Simulation summary

LaCu9Si4 (No. 140) / r2SCAN / lanthanum 5d occupation number per atom: 2.5 / centroid of the occupied La 5d PDOS (EF = 0): -3.08 eV / lanthanum 4f occupation number per atom: 0.2 / centroid of the occupied La 4f PDOS (EF = 0): -2.45 eV / copper 3d occupation number per atom: 9.7 / centroid of the occupied Cu 3d PDOS (EF = 0): -3.91 eV